{"compound": "MgLuKS3", "space_group": "Cmcm, orthorhombic", "method": "HSE06+D3", "calculated bandgap energy [eV]": 3.81}
{"compound": "WBaO2F4", "space_group": "Cm, monoclinic", "method": "HSE", "calculated bandgap energy [eV]": 5.70}